F2 Nb1 S2 (space group P$\bar{1}$, no. 2), pressure: 2 GPa by HSE06+D3(BJ) (remark: without LO-TO splitting) -> maximum zone-center phonon frequency (no LO-TO splitting) 619 cm-1
Ag2 Mg1 Se4 Sn1 (space group P$\bar{4}$2m, no. 111), under uniaxial strain of +3% in the [001] direction, other dimensions fixed by PET-MAD-S 1.6 (machine-learned potential) (remark: without LO-TO splitting) -> maximum zone-center phonon frequency (no LO-TO splitting) 286 cm-1
Au2 In1 Y2 (space group Cmmm, no. 65) by r²SCAN (remark: without LO-TO splitting) -> maximum zone-center phonon frequency (no LO-TO splitting) 153 cm-1
Ag1 Sc1 Se1 Te1 (space group R$\bar{3}$m, no. 166), pressure: 0.5 GPa by r²SCAN (remark: without LO-TO splitting) -> maximum zone-center phonon frequency (no LO-TO splitting) 222 cm-1
Al4 Sr1 Y1 (space group F$\bar{4}$3m, no. 216), (110)-plane biaxial strain: +1%, cell clamped out of plane by HSE (remark: without LO-TO splitting) -> maximum zone-center phonon frequency (no LO-TO splitting) 331 cm-1
Bi2 S2 Te1 (space group C2/m, no. 12), ε_[100] = +1.5%, uniaxial by HSE06+D3(BJ) (remark: without LO-TO splitting) -> maximum zone-center phonon frequency (no LO-TO splitting) 254 cm-1
La2SnSe4 (space group C2/m), on the lattice of Y2SnSe4 by GGA-PBEsol (remark: without LO-TO splitting) -> maximum zone-center phonon frequency (no LO-TO splitting) 203 cm-1
Ca2 In2 S5 (space group P$\bar{3}$m1, no. 164), (0001)-plane biaxial strain: +1.6%, cell clamped out of plane by HSE06+D3 (remark: without LO-TO splitting) -> maximum zone-center phonon frequency (no LO-TO splitting) 417 cm-1
Li3 Se2 Te2 V1 (space group Cmm2, no. 35) by HISS (remark: without LO-TO splitting) -> maximum zone-center phonon frequency (no LO-TO splitting) 434 cm-1
Ac2O3 (space group P-3m1), at 4 GPa by r²SCAN (remark: without LO-TO splitting) -> maximum zone-center phonon frequency (no LO-TO splitting) 432 cm-1
As1 Ga1 Na1 (space group C2/m, no. 12), (001)-plane biaxial strain: -3%, cell clamped out of plane by BEEF-vdW (remark: without LO-TO splitting) -> maximum zone-center phonon frequency (no LO-TO splitting) 266 cm-1
ordered Sn$_{0.5}$Ge$_{0.4}$Si$_{0.1}$ (space group Imm2, no. 44), +1.5% shear, axes [001] and [100] by PET-MAD-S 1.6 (machine-learned potential) (remark: without LO-TO splitting) -> maximum zone-center phonon frequency (no LO-TO splitting) 336 cm-1
Ag2 Au1 Co1 (space group R3m, no. 160) by EAM (force field) (remark: without LO-TO splitting) -> maximum zone-center phonon frequency (no LO-TO splitting) 223 cm-1
LiCo2IO6 (space group R3) by SevenNet-0 (machine-learned potential) (remark: doubtful: it relaxed to a cell whose proportions differ from the given one's by over 8%; without LO-TO splitting) -> maximum zone-center phonon frequency (no LO-TO splitting) 596 cm-1
Li1 Na1 Nb2 S4 (space group P$\bar{3}$m1, no. 164) by r²SCAN (remark: without LO-TO splitting) -> maximum zone-center phonon frequency (no LO-TO splitting) 427 cm-1
Ge4 Si3 Ta1 (space group Pm, no. 6) by GGA-PBEsol (remark: without LO-TO splitting) -> maximum zone-center phonon frequency (no LO-TO splitting) 438 cm-1